RPBE//rev-vdW-DF2 gives NH* + O* → OH* + N* on CoSi₂ (111), Si-terminated surface an activation barrier from the separately adsorbed reactants of 0.59 eV.
a collision-limit estimate on PBE0-D3(BJ) with Lindemann falloff gives the gas-phase reaction Ru(CH2CHCH2)2(cod) → Ru(CH2CHCH2)2 + cod (cod: 1,5-cyclooctadiene) (remark: not checked against measurements; a ground state's spin is unsure) a log10 of an upper bound on the rate constant in s⁻¹ (300 °C, in 100 Pa of N2) of 0.6.
ωB97M-V/SMD//B3LYP-D4 gives the third transition state in the aqueous cleavage of the Si-Si bond of SiF3-Si(SiH3)3 (a cluster model of silicon) by water (3 further explicit waters, in pure water, associative path; at this point: 3 H transfers) an intrinsic atomic orbital charge on the central Si of 2.10 e and an intrinsic atomic orbital charge on the leaving Si of -0.44 e.
B3LYP-D4/C-PCM gives F⁻-induced Si–H bond scission in the SiGe model cluster Si(GeH₃)₃–H in water (1 M etchant, 3 more waters treated explicitly, associative channel) (remark: this method missed its lab check) a Gibbs energy rise at 25 °C (between the two points that set ωB97M-V's barrier) of 134.5 kJ/mol.
ωB97M-V//ωB97X-D3(BJ) gives gaseous MoH2(SiH3)Cp an energy of the singlet relative to the triplet of 22.1 kJ/mol.
HSE06 gives Hf on Mg's site in MgO (space group Fm-3m) (in its lowest form at each charge) (remark: the supercell may bias an open shell's anisotropy; a charge isn't stable at this strain; not checked against measurements) a change in formation energy at +2% biaxial strain in the (001) plane in the most favourable orientation (charge 0) of -269 meV.
CCSD(T)//ωB97X-D3(BJ) gives the reaction In(O₂CH)(g) → In(g) + O₂CH(g) (remark: not checked against measurements) a bond dissociation energy at 0 K of 4.61 eV.
B2GP-PLYP-D3(BJ)//ωB97X-D3(BJ) gives the NiH + F channel of gas-phase NiHF dissociation (remark: not checked against measurements; spin-contaminated) a bond dissociation energy at 0 K of 4.74 eV.
r²SCAN + T-matrix and Boltzmann transport gives As on Ga's site in alpha-Ga2O3 (space group R-3c) (charge +2, no free-carrier scattering, 1e20 defects/cm³) (remark: this method missed its lab check on dopants that give free carriers; the defect's scattering is probably a little low) a mean phonon-defect scattering rate (1.5 THz) of 0.53 ns⁻¹, a mean phonon-defect scattering rate (2 THz) of 2.2 ns⁻¹, a mean phonon-defect scattering rate (3 THz) of 22 ns⁻¹, a mean phonon-defect scattering rate (4 THz) of 62 ns⁻¹, a mean phonon-defect scattering rate (6 THz) of 48 ns⁻¹ and a mean phonon-defect scattering rate (8 THz) of 84 ns⁻¹.
r²SCAN predicts that an In atom (bonded to 6 O; 3.40 Å from the defect) at an O vacancy holding two H (charge 0; as two H on metals; the missing O was bonded to 1 In, 1 Ga and 2 Zn; nearest metals In at 1.9 Å, Ga at 2.0 Å, Zn at 2.1 Å, Zn at 2.2 Å and Zn at 3.6 Å) in amorphous 2:1:1 indium-gallium-zinc oxide (remark: such values missed their lab check, which had only other elements; a learned potential made the glass) has a quadrupole coupling C_Q of ¹¹⁵In of -314 MHz and a field-gradient asymmetry η of 0.79.
r²SCAN ΔSCF on r²SCAN+rVV10 geometries gives a surface O atom (bonded to 2 Hf, and to Ti of the adsorbate; 0.1 Å above the adsorbate-free surface's top heavy atom) beside intact adsorbed TiCl4 on bare monoclinic HfO2(-111) (coverage 0.76 per nm²) (remark: its lab check passed, but had no case like this) a core-level O 1s binding energy (from the vacuum level of the adsorbate-free surface, calibrated to one measured line) of 536.27 eV, a core-level O 1s binding-energy shift (relative to the substrate's own line) of 0.79 eV, an initial-state part of the O 1s shift (relative to the substrate's own line) of 0.86 eV and a final-state (screening) part of the O 1s shift (relative to the substrate's own line) of -0.07 eV.
r²SCAN gives an O atom (bonded to 3 In and 1 Ga; 3.89 Å from the defect) at interstitial H (charge -1; as H on metal; nearest metals In at 1.9 Å, In at 1.9 Å, Zn at 2.7 Å, In at 3.2 Å and In at 3.3 Å) in amorphous 3:2:1 indium-gallium-zinc oxide (remark: not checked against measurements; a learned potential made the glass; usually not the lowest form at this charge; without the cell's charged background, about 0.2 eV higher per unit of positive charge; with the core hole its sign may differ) an initial-state O 1s binding-energy shift (relative to its element's mean in the defect-free film) of -0.18 eV and an initial-state O 1s binding-energy shift (relative to the same atom without the defect) of -0.21 eV.
scalar-relativistic r²SCAN gives the Be–V pair (neutral atoms, isolated) (in the lowest electronic state located) an energy of the next electron configuration found above the lowest (2 Å apart) of 0.24 eV.
r²SCAN-D4//PBE0-D3(BJ) predicts that the gas-phase reaction Si(NiPr2)(OMe)3 → Si(NHiPr)(OMe)3 + propene (remark: not checked against measurements) has an activation enthalpy at 298 K (one step) of 279.3 kJ/mol.
optB88-vdW on rev-vdW-DF2 geometries gives an ordered monolayer of the alkene C12H7F17 (Si-H* + R-CH=CH2 → Si-CH2CH2R*, R = 1H,1H,2H,2H-perfluorodecyl) on Si(111), with one H on each top Si atom (remark: not checked against measurements; a small difference, which magnifies errors) a reaction energy per added molecule (on going from 2.23 to 2.61 per nm², negative if favourable) of -2.4 eV and a reaction energy per added molecule (on going from 2.61 to 3.13 per nm², negative if favourable) of -2.9 eV.
HSE06 on r²SCAN geometries gives an O atom (bonded to 1 In and 3 Zn at 1.91 to 2.20 Å) in amorphous In-Ga-Zn oxide (In:Ga:Zn = 2:1:3) (defect-free, quenched sample 2) (remark: such values missed their lab check; a learned potential made the glass) a quadrupole coupling C_Q of ¹⁷O of 3.27 MHz.
PBEsol (partly with r²SCAN force constants) + T-matrix and Boltzmann transport gives B-site Hf in BN (boron nitride) (space group F4̄3m) (q = +1, defect density 1×10²⁰ cm⁻³, without phonon-carrier scattering) (remark: the same calculation in r2SCAN missed its lab check on dopants that give free carriers; from a small supercell, whose images affect the defect strongly) a mean phonon-defect scattering rate from the mass change alone (3 THz) of 9.2 ns⁻¹, a mean phonon-defect scattering rate from the mass change alone (4 THz) of 79 ns⁻¹, a mean phonon-defect scattering rate from the mass change alone (6 THz) of 550 ns⁻¹, a mean phonon-defect scattering rate from the mass change alone (8 THz) of 110 ns⁻¹, a mean phonon-defect scattering rate from the mass change alone (12 THz) of 54 ns⁻¹ and a mean phonon-defect scattering rate from the mass change alone (16 THz) of 58 ns⁻¹.
HSE06+rVV10 on r²SCAN+rVV10 geometries gives one Ni atom on suspended single-layer 1H-WS₂ with two vertically aligned S vacancies, one per face (adsorption geometry, 79-atom sheet under periodic boundary conditions) a highest filled level relative to the vacuum (on the atom's side) of -6.03 eV and a lowest empty level relative to the vacuum (on the atom's side) of -4.10 eV.
rev-vdW-DF2 gives a single Ag adatom on uncoated GaAs(110) (no reaction with the surface) (remark: the same calculation in r2SCAN+rVV10 missed its lab check) a binding energy against the free atom (positive if bound) of 1.62 eV.
HSE06 ΔSCF on r²SCAN+rVV10 geometries predicts that an O atom (in C5H8O2; bonded to H and C; donating an H bond to O) of reacted acetylacetone (enol) (turned into C6H11O2 (with CH3 from the slab, on Si)) on (101)-oriented α-cristobalite SiO₂ with 4.9 × 10¹⁴ surface Si-CH₃ groups/cm² (adsorption density 0.61 nm⁻²) (remark: its lab check passed, but had no case like this; other products may be lower) has a core-level O 1s binding energy (from the vacuum level of the adsorbate-free surface, calibrated to one measured line) of 537.71 eV and a core-level O 1s binding-energy shift (relative to the substrate's own line) of 0.96 eV.
LAK with a full core hole on r²SCAN geometries predicts that the mean spectrum of 32 random O atoms in amorphous In2O3 (defect-free, 1 eV broadening, energy scale calibrated to ZnO's measured peak) (remark: such values missed their lab check; a learned potential made the glass) has an onset of the O K-edge absorption (where the cross-section reaches 0.25 Mb) of 531.45 eV, a centroid of the O K-edge absorption (over 528 to 548 eV) of 538.21 eV, a peak energy of the O K-edge absorption (1st of 2 peaks) of 533.4 eV and a peak energy of the O K-edge absorption (2nd of 2 peaks) of 537.8 eV.
r²SCAN+rVV10 predicts that the removal of one surface atom as Cu(g) on initially bare Cu(111), after adsorbing 18.2 Br per nm² (0.66 nm² cell) (remark: not checked against measurements; a rebuilt layer, which a real surface needn't reach; an upper bound) has a removal energy (at the easiest site found, with any ligands taken from the surface) of 4.54 eV.
r²SCAN gives an O vacancy with 2 neighboring O replaced by 2 N, near the a-Al₂O₃/a-InGaZnO₄ interface (0.7 Å from interface 2 on the amorphous InGaZnO₄ side) (remark: one site in one model; one charge is only metastable; the glass itself may hold the carrier; the defect moves or rebonds away from this site; includes a wider rearrangement of the stack; the same calculation in HSE06 missed its lab check) a transition level above valence band of amorphous InGaZnO4 (0/-2) of 2.25 eV.
LDA predicts that a bilayer of α-In2Se3 (fourfold side down) on α-In2Se3 (fourfold side up) in AcBbA AbBcA stacking (under a vertical pressure of 0.5 GPa, sites lettered from the bottom, anions in capitals) (remark: not checked against measurements; a layer's own planes slip at some shifts, so it may keep its form only by symmetry) has an energy (enthalpy) relative to AcBbA BcCaB stacking of 120.63 meV per unit cell and an interlayer spacing between the facing atomic planes of 3.631 Å.